First-principles data

TaRu2RhAl2 (P4mm, #99), neutral rhodium-on-ruthenium antisite defect (site 2 of 4), simulation box of 48 atoms by r²SCAN → average outward breathing displacement of the defect's nearest neighbours 0.009 Å, maximum host-atom displacement 0.028 Å
Ir2RhAl8 (001) (Immm, #71), 11.4 Å slab by HSE12s (remark: doubtful: it includes the strain energy of another functional's geometry) → specific surface energy 1.9 J/m²
Fe2Al (I41/amd), (001) surface, 5.6 Å film by GGA-PBEsol → average nearest-neighbour interatomic distance 2.452 Å, film thickness measured between the outermost atomic centers 3.700 Å, shortest interatomic distance 2.412 Å
Sr6MgAg (I4/mmm, #139) by r²SCAN → E_form 0.0 eV per atom
SrPb3Zr4Se12 (Pm, #6) by SevenNet-l3i5 (machine-learned potential) → volume per atom 27 Å³ per atom
ordered Mg0.125Zn0.875O (I-42m, #121) by AK13 → calculated largest gap near E_F 2.190 eV, calculated occupied-unoccupied gap 2.190 eV
Fe3GaSi2 (P6/mmm, #191) by optB86b-vdW → E_form -0.3 eV per atom
Na2LiBa3SbBi2 (Amm2, #38) by WC → hole effective mass (harmonic mean over directions) 0.158 mₑ, mixing energy relative to Na3Ba3SbBi2 and Li3Ba3SbBi2 in the P-62m structure -1.424 meV per atom
Pb3SnS3Se (R3m), (11-20) surface, 8.4 Å film by GGA-PBEsol → specific surface energy 0.3 J/m²
MgPt2Zn2Ga2 (11-20) (R-3m, #166), 8.6 Å slab by r²SCAN+D3(BJ)-ATM → workfunction 4.5 eV
Zr2Pt3PdSi4 (P-4m2), neutral Si interstitial, 40-atom cell, from the pure elements by PET-MAD-S 1.6 (machine-learned potential) → formation energy 3.3 eV
LaH2F (P63mc, #186) by RPA@r²SCAN → mixing energy relative to LaF3 and LaH3 in the P63/mmc structure 51.73 meV per atom